Calculated properties

When C17H18FeO (P1, no. 1) is calculated with r2SCAN+rVV10 shifted to the HSE06 gap, the long-wavelength limit of the optical refractive index n_∞ is 1.76, the optical permittivity ε_opt is 3.10, the real refractive index (589 nm) is 1.79, the birefringence in the long-wavelength limit is 0.079, the Δn(589 nm) is 0.096 and the V_d is 32.

When Sr2Au3Zn2 (Cmcm) is calculated with r2SCAN, the hyperbolic bandwidth is 0.00 eV and the mean imaginary part of the interband dielectric function from 800 to 2500 nm is 39.